Simulation summary

Within DFT-PBEsol, atomic phosphorus adsorbed on the (0001) surface of ruthenium in P6_3/mmc, hexagonal (unreconstructed vicinal (01-19) surface, close-packed A-type step (square microfacet), alternating A and B steps, average terrace width 10.5 Å, one P per 8.1 Å of step length, P in an fcc hollow site at the step, bound to 1 step-edge and 2 terrace Ru atoms) (remark: not checked against measurements; on a coarse k-mesh; may be a saddle) is found to have an energy above its best site at the step of 1.25 eV.